We ran r2SCAN on P on Si's site near the interface of nitrided SiO2 on the polar faces of 4H-SiC (interface 1 of nitrided SiO$_{2}$ on Si-face 4H-SiC (0001), 3.3 Å into the 4H-SiC) (remark: one site in one model; the same calculation in HSE06 missed its lab check) and found that its transition level above valence band of 4H-SiC (+1/-1) is 2.57 eV.